Computed values

1. trigonal RbNiAsF6 (space group P3), in the RbNiSbF6 lattice: CHGNet 0.3.0 (machine-learned potential) (remark: without LO-TO splitting) top zone-centre optical mode 430 cm^-1
2. orthorhombic AlPS4 (space group I222): MS-PBEl calculated E_gap 3.03 eV